First-principles data

r2SCAN meta-GGA run on ordered Ni2CuIn0.5Ga0.5 (I4/mmm), on the lattice of Pt4Cu2InGa finished: mean nearest-neighbour (NN) spacing = 2.720 Å, ⟨d⟩ from the Ni site to its 12 NNs = 2.758 Å
r2SCAN meta-GGA run on BaPb (P-1), on the lattice of BaGa finished: mean nearest-neighbour (NN) spacing = 3.208 Å, ⟨d⟩ from the Pb site to its 2 NNs = 3.104 Å
r2SCAN meta-GGA run on FeB-type titanium monosilicide, +1.5% shear strain between [010] and [001] finished: mean nearest-neighbour (NN) spacing = 2.470 Å, minimum first-shell distance around Ti = 2.562 Å, largest Ti–ligand distance in the first coordination shell = 2.753 Å
GGA-PBEsol run on Ta6FeBi2 (P-62m), on the lattice of Ta6FeSb2 finished: mean nearest-neighbour (NN) spacing = 2.641 Å, ⟨d⟩ from the Bi site to its 9 NNs = 2.857 Å
r2SCAN meta-GGA run on MgRuAl (Amm2), on the lattice of MgRuGa finished: mean nearest-neighbour (NN) spacing = 2.610 Å, ⟨d⟩ from the Al site to its 10 NNs = 2.715 Å
r²SCAN+D3(BJ) run on SbP5 (Cm), -4.5% biaxial strain in the (001) plane, other dimensions held finished: mean nearest-neighbour (NN) spacing = 2.272 Å, minimum first-shell distance around Sb = 2.500 Å, largest Sb–ligand distance in the first coordination shell = 2.876 Å
HSE06 hybrid DFT run on anatase (titanium dioxide), +1.12% shear strain between [001] and [100] finished: mean nearest-neighbour (NN) spacing = 1.928 Å, minimum first-shell distance around Ti = 1.928 Å, largest Ti–ligand distance in the first coordination shell = 1.980 Å
r2SCAN meta-GGA run on Ta2WCo9 (R3m), +1.5% biaxial strain in the (10-10) plane, other dimensions held finished: mean nearest-neighbour (NN) spacing = 2.476 Å, minimum first-shell distance around Ta = 2.553 Å, largest Ta–ligand distance in the first coordination shell = 2.630 Å